DFT results

When the etch step (*Ge)GeH(OH)2 + HF(g) → *GeH + GeHF(OH)2(g) (HF breaking the last Ge-Ge back bond) on H-terminated Ge(111) (one H per surface Ge atom) (1.25 nm² cell) is calculated with RPBE//r²SCAN+rVV10 (remark: r2SCAN+rVV10 missed its lab check on barriers), the reaction barrier measured from the adsorbed initial state is 1.84 eV, the transition-state energy relative to the separated reactants is 1.59 eV and the E$_a$,rev (from adsorbed products) is 1.69 eV.
When the reaction N-SiH2(NEt2)* + NH2 → N-SiH(NH2)(NEt2)* + H (ligand's substitution by a radical; following N-H* + SiH2(NEt2)2 → N-SiH2(NEt2)* + HNEt2; the grafted Si is bonded to one NH of the surface) on β-Si3N4(0001) with 6.0 NH2 and 6.0 NH per nm² (1.50 nm² cell) is calculated with HSE06-D3(BJ)//r²SCAN+rVV10 (remark: not checked against measurements; a barrierless path may exist; a higher saddle may lie on the way; a lower path may exist; an electron probably moves on adsorption; the surface has already gained unpaired spins), the activation energy with respect to the adsorbed reactant is 0.58 eV.
We ran HSE06-D3(BJ)//r²SCAN+rVV10 on the reaction H2(g) + Cl* → H* + HCl(g) (exchange with a surface group; the molecule's H atom bonds to the surface group's Cl atom, and the rest of the molecule stays on the surface) at a surface In atom on H-passivated InN(0001), except at the reaction site (H on three top atoms in four, a neighbouring In bears H, 1.30 nm² cell) (remark: not checked against measurements; no saddle was found) and found that its activation energy with respect to the adsorbed reactant is 1.56 eV.
When the reaction O-Zr(NEtMe)3* + N2H4 → O-Zr(NEtMe)2(NHNH2)* + HNEtMe (co-reactant's ligand exchange; following O-H* + Zr(NEtMe)4 → O-Zr(NEtMe)3* + HNEtMe; the grafted Zr is bonded to one O and one OH of the surface) on SiO$_2$(101) (α-cristobalite, 4.9 single silanols/nm²) (1.63 nm² cell) is calculated with RPBE//r²SCAN+rVV10 (remark: r2SCAN+rVV10 missed its lab check on barriers; a barrierless path may exist; a higher saddle may lie on the way; a lower path may exist), the ΔE‡ relative to the adsorbed reactants is 0.96 eV and the transition-state energy relative to the separated reactants is 0.66 eV.
When the etch step PF3(g) → F (on 2 Hf) + PF2 (on 1 Hf and 1 O), with the surface's Hf-O parted (PF3 breaking its P-F bond) on adsorbate-free m-HfO$_2$(001) (1.06 nm² cell) is calculated with ωB97M-V//r²SCAN+rVV10 (remark: not checked against measurements; the surface is metastable, as it has a lower form), the reaction barrier with respect to the adsorbed reactant is 0.07 eV, the transition-state energy relative to the separated reactants is -0.77 eV, the reverse activation energy is 2.50 eV and the overall energy barrier (largest energy rise from any state to any later state) is 0.07 eV.
We ran r²SCAN+rVV10 on the reaction AlMe2(OiPr) → AlMe(OiPr)* + Me* (dissociative adsorption) on TiN(100) clean surface (1.16 nm² cell) (remark: this method missed its lab check on barriers; its electronic state is in doubt) and found that its activation energy with respect to the adsorbed reactant is 2.01 eV, its transition-state energy relative to the separated reactants is -0.88 eV and its reverse activation energy is 0.02 eV.
When the ligand transfer F* + ZrCl4 → Cl* + ZrFCl3, which hands Cl to a top La atom (originally bonded to 9 F) on LaF$_3$(0001) surface (1.33 nm² cell) is calculated with ωB97M-V//r²SCAN+rVV10 (remark: r2SCAN+rVV10 missed its lab check on barriers; a higher saddle may lie on the way; a lower path may exist), the reaction barrier with respect to the adsorbed reactant is 0.59 eV, the transition-state energy relative to the separated reactants is -1.64 eV, the reverse activation barrier relative to the adsorbed products is 0.64 eV and the overall barrier including desorption (largest rise from any state to a later one) is 1.84 eV.
When the ligand transfer F* + Ga(CH3)3 → CH3* + GaF(CH3)2, which hands CH3 to a top Zr atom (originally bonded to 5 F and 3 O) on fluorinated (-111) surface of monoclinic ZrO$_2$ with 18.0 F atoms per nm² (1.33 nm² cell) is calculated with HSE06-D3(BJ)//r²SCAN+rVV10 (remark: r2SCAN+rVV10 missed its lab check on barriers; a lower path may exist; the starting site has a lower form; the surface is metastable, as it has a lower form), the reaction barrier with respect to the adsorbed reactant is 0.63 eV, the transition-state energy relative to the separated reactants is 0.00 eV and the reverse activation barrier relative to the adsorbed products is 0.60 eV.
We ran r²SCAN+rVV10 on the reaction Ga(C2H5)2* → GaC2H5* + H* + C2H4(g) (β-hydride elimination; the group's β H atom goes to a surface Ga atom that is three or more bonds from its site) at two bonded surface atoms (Ga-H and P-Ga(C2H5)2) on otherwise clean GaP(110) (1.25 nm² cell) (remark: not checked against measurements) and found that its E$_a$ is 1.24 eV, its activation barrier for the reverse reaction, starting from the adsorbed products is 0.49 eV and its overall energy barrier including desorption (largest rise from any state to a subsequent one) is 1.42 eV.
We ran ωB97M-V//r²SCAN+rVV10 on the reaction Cl* + H* → HCl(g) (recombinative desorption) at two top atoms that face each other across a trough (Ga-Cl and N-H) on otherwise clean GaN(10-10) surface (1.32 nm² cell) (remark: r2SCAN+rVV10 missed its lab check on barriers; no saddle was found) and found that its E$_a$ is 2.91 eV.
When the reaction Te (adatom) + Ge (top layer) → Te (top layer) + Ge (adatom) (an adatom's exchange into the top layer) on clean Ge-terminated Si(001)-(2×1) (2.36 nm² cell) is calculated with HSE06-D3(BJ)//r²SCAN+rVV10 (remark: not checked against measurements), the highest minimum-to-saddle barrier is 1.04 eV and the back-reaction barrier (largest minimum-to-saddle climb) is 1.37 eV.
We ran RPBE//r²SCAN+rVV10 on the reaction B(C2H5)3(g) → B(C2H5)2* + C2H5* (dissociative adsorption; B(C2H5)2 goes to the N atom and C2H5 to the Al atom) at two bonded surface atoms (bare Al and bare N) on pristine AlN(10-10) (1.23 nm² cell) (remark: r2SCAN+rVV10 missed its lab check on barriers) and found that its ΔE‡ relative to the adsorbed reactants is 0.00 eV, its transition-state energy relative to the separated reactants is -0.16 eV and its reverse activation energy is 0.43 eV.
When the reaction GeH4(g) → GeH3* + H* (dissociative adsorption) at two neighbouring atoms of a step's edge (bare C and bare C) on 4H-SiC(0001) with single-bilayer steps and hydrogen passivation everywhere but the reaction site (2.62 nm² cell) is calculated with HSE06-D3(BJ)//r²SCAN+rVV10 (remark: r2SCAN+rVV10 missed its lab check on barriers; a spin crossing wasn't calculated; its electronic state is in doubt; the saddle covers only part of the step), the activation energy with respect to the adsorbed reactant is 0.08 eV, the transition-state energy relative to the separated reactants is -0.25 eV, the reverse activation energy is 3.77 eV and the overall activation energy, largest rise from any state to a later one is 0.08 eV.
We ran rev-vdW-DF2//r²SCAN+rVV10 on the reaction O-H* + SiH3(NiPr2) → O-SiH3* + HNiPr2 (first ligand exchange) on hydroxylated β-Ga$_2$O$_3$(010) facet with 5.8 terminal OH and 5.8 bridging OH per square nanometre (1.37 nm² cell) (remark: r2SCAN+rVV10 missed its lab check on barriers; other bonds change too) and found that its ΔE‡ relative to the adsorbed reactants is 0.33 eV, its transition-state energy relative to the separated reactants is -0.41 eV, its activation barrier for the reverse reaction, starting from the adsorbed products is 0.63 eV and its overall energy barrier including desorption (largest rise from any state to a subsequent one) is 0.46 eV.
We ran RPBE//r²SCAN+rVV10 on the etch step (*Si)(*SiH)SiBr2 + HBr(g) → (*SiH)SiBr3 + *SiH (HBr breaking the Si-Si back bond; once the site has reacted with 1 HBr) on H-terminated Si(110) (one H per surface Si atom) (1.25 nm² cell) (remark: r2SCAN+rVV10 missed its lab check on barriers; a lower path may exist) and found that its reaction barrier measured from the adsorbed initial state is 1.75 eV, its transition-state energy relative to the separated reactants is 1.78 eV and its reverse activation energy is 3.78 eV.
We ran ωB97M-V//r²SCAN+rVV10 on the reaction AsH2C(CH3)3(g) + Cl* → AsHC(CH3)3* + HCl(g) (exchange with a surface group; the molecule's H atom bonds to the surface group's Cl atom, and the rest of the molecule stays on the surface) at a surface In atom on otherwise clean InP(110) surface (a neighbouring P bears H, 1.47 nm² cell) (remark: not checked against measurements; no saddle was found) and found that its activation energy with respect to the adsorbed reactant is 1.81 eV.
When the reaction H* + H* → H2(g) (recombinative desorption) at two neighbouring top atoms (Ga-H and Ga-H) on H-covered Al$_{0.5}$Ga$_{0.5}$N(0001) (H on three top atoms in four, 1.02 nm² cell) is calculated with r²SCAN+rVV10 (remark: this method missed its lab check on barriers; one random arrangement of the alloy), the E$_a$ is 2.53 eV and the activation barrier for the reverse reaction, starting from the adsorbed products is 0.52 eV.
We ran HSE06-D3(BJ)//r²SCAN+rVV10 on the etch step (*Ge)2(*GeH)Si(OH) + HF(g) + HF(g) → (*Ge)(*GeH)SiF(OH) + *GeH + HF(g) (HF breaking the Si-Ge back bond, with a second HF as the proton's relay) on Si$_{0.5}$Ge$_{0.5}$(100) with each Si–Ge dimer capped by OH at Si and H at Ge, alternating sides along the row (at the Si that starts bonded to O at 1.66, Ge at 2.39, Ge at 2.39 and Ge at 2.46 Å, whose 2.39 Å bond breaks, 1.22 nm² cell) (remark: r2SCAN+rVV10 missed its lab check on barriers; one random arrangement of the alloy) and found that its reaction barrier measured from the adsorbed initial state is 1.67 eV, its transition-state energy relative to the separated reactants is 0.37 eV and its E$_a$,rev (from adsorbed products) is 1.19 eV.
When the ligand transfer F* + SiHCl3 → Cl* + SiHFCl2, which hands Cl to a top Zn atom (originally bonded to 4 F and 1 O) on fluorinated wurtzite ZnO(10-10) with 11.9 F/nm² (1.34 nm² cell) is calculated with ωB97M-V//r²SCAN+rVV10 (remark: r2SCAN+rVV10 missed its lab check on barriers; a higher saddle may lie on the way; the saddle covers only a later part of the step; the surface is metastable, as it has a lower form), the reaction barrier with respect to the adsorbed reactant is 0.43 eV and the transition-state energy relative to the separated reactants is -0.11 eV.
When the ligand transfer F* + Al(C2H5)3 → C2H5* + AlF(C2H5)2, which hands C2H5 to a top Al atom (originally bonded to 2 O and 2 F) on F-covered amorphous Al$_2$O$_3$ (7.2 F atoms/nm²) (1.11 nm² cell) is calculated with HSE06-D3(BJ)//r²SCAN+rVV10 (remark: r2SCAN+rVV10 missed its lab check on barriers; a higher saddle may lie on the way; one patch of a glass that a learned potential made; the surface is metastable, as it has a lower form), the reaction barrier with respect to the adsorbed reactant is 0.65 eV, the transition-state energy relative to the separated reactants is -1.23 eV and the reverse activation barrier relative to the adsorbed products is 0.17 eV.
When the reaction O-H* + ZrCp(NMe2)3 → O-Zr(C5H5)(NMe2)2* + HNMe2 (first ligand exchange) on OH-covered bixbyite In$_2$O$_3$(111), bridging OH site density 3.4 per nm² (1.78 nm² cell) is calculated with r²SCAN+rVV10 (remark: this method missed its lab check on barriers; a barrierless path may exist), the activation energy with respect to the adsorbed reactant is 0.05 eV, the transition-state energy relative to the separated reactants is -1.67 eV and the E$_a$,rev (from adsorbed products) is 0.20 eV.
We ran RPBE//r²SCAN+rVV10 on the reaction Cl* + SiMe3* → SiMe3Cl (ligand's removal by a reducing agent's fragment; following SiMe3Cl → SiMe3* + Cl*; the grafted Si is bonded to one Rh of the surface) on bare Rh(111) (0.99 nm² cell) (remark: not checked against measurements; its electronic state is in doubt; r2SCAN+rVV10's magnetism here may be an artefact) and found that its E$_a$ is 1.49 eV, its E$_a$,rev (from adsorbed products) is 1.14 eV and its overall energy barrier including desorption (largest rise from any state to a later one) is 1.49 eV.
We ran r²SCAN+rVV10 on the etch step *TiBr3 + *Br → TiBr4(g) (the Ti is an adatom, and takes Br from the terrace) on Ti(0001) with 3.4×10¹⁴ Br/cm² on its terrace (1.19 nm² cell) (remark: not checked against measurements; r2SCAN+rVV10's magnetism here may be an artefact; the saddle may be that of another motion) and found that its E$_{TS}$ − E$_{intermediate}$ is 0.39 eV, its reverse activation barrier relative to an intermediate is 0.40 eV and its overall barrier including desorption (largest rise from any state to a later one) is 6.12 eV.
When the reaction O-H* + InMe3 → O-InMe2* + CH4 (first ligand exchange) on OH-covered bixbyite Y$_2$O$_3$(111), bridging OH site density 3.1 per nm² (1.94 nm² cell) is calculated with r²SCAN+rVV10 (remark: this method missed its lab check on barriers), the activation energy with respect to the adsorbed reactant is 1.28 eV, the transition-state energy relative to the separated reactants is -0.67 eV and the E$_a$,rev (from adsorbed products) is 1.24 eV.